{"compound": "a 5-atom Zn cluster on Ir(111)", "system": "lowest heaped or upright form", "method": "r2SCAN+rVV10", "shortest Zn-Zn distance within the cluster [Å]": 2.46, "shortest distance to a surface Ir atom [Å]": 2.53, "net Bader charge on the cluster [e]": 1.41, "net Hirshfeld spin moment on the cluster [μB]": 0.0, "adhesion energy against the free cluster frozen in this shape (positive if bound) [eV]": 9.61}